We ran DFT-PBEsol on Co at the (20$\bar{2}$1)[1$\bar{2}$10] symmetric tilt boundary in hexagonal close-packed Ru (substitutional at Ru site, 4.18 solute atoms/nm²) (remark: the functionals differ on the solute's moment) and found that its magnetic moment of the Co solute is 0.00 μB.